First-principles data

formula  method  remark  bond dissociation enthalpy at 298 K [kJ/mol]
gas-phase reaction Co(CO)2(NO)(NH3) → Co(CO)(NO)(NH3) + CO  ωB97M(2)//PBE0-D3(BJ)  this method missed its lab check; the functionals disagree widely  182.7